Calculated properties

When tetragonal WBaO4 (sheared by +1.2% between the [110] and [001] axes) is calculated with HSE06, the lowest optical phonon frequency at Γ (imaginary shown as negative) is 64.57 1/cm.

Experiment gives TiLi2O3 (A) a formation enthalpy of -1670.7 kJ/mol (298 K). We ran r²SCAN on orthorhombic TiLi2O3 (Imm2) and found that its formation enthalpy is -2.92 eV per atom.

When rhombohedral In5N4P (R3m) (uniaxially strained by -0.75% along [0001]) is calculated with PET-OMat-S (machine-learned potential), the lowest optical phonon frequency at Γ (imaginary shown as negative) is 38.43 1/cm.

When BaSeI (Immm) (on the lattice of BaTeI) is calculated with PBEsol (remark: without LO-TO splitting), the highest-frequency Γ mode without LO–TO splitting is 280 1/cm.